1. AlBNSb(112̄0) surface (#156), 6.8-Å-thick slab: r2SCAN+rVV10 (remark: doubtful: it includes the strain energy of another functional's geometry) surface energy 0.42 J/m2